DFT results

Formula; System; Functional; Remark; Arrhenius activation energy of molecular desorption at 250 °C [eV]; log10 of the first-order rate constant for molecular desorption in s⁻¹ at 150 °C; log10 of the first-order rate constant for molecular desorption in s⁻¹ at 250 °C; log10 of the first-order rate constant for molecular desorption in s⁻¹ at 350 °C; log10 of the first-order rate constant for molecular desorption in s⁻¹ at 450 °C
amorphous HfO2 with 6.7 F per nm²; methoxo(methyl)bis(methylcyclopentadienyl)hafnium adsorbed, 1.19 nm² cell; transition-state theory on HSE06-D3(BJ)//r²SCAN+rVV10; "not checked against measurements; one patch of a glass that a learned potential made; the slab has a lower form"; 2.07; -4.2; 0.6; 3.8; 6.1